DFT results

Within PBEsol, Ni4RhTe4 [Fm-3m] is found to have a formation energy from the elements of -0.2 eV atom⁻¹.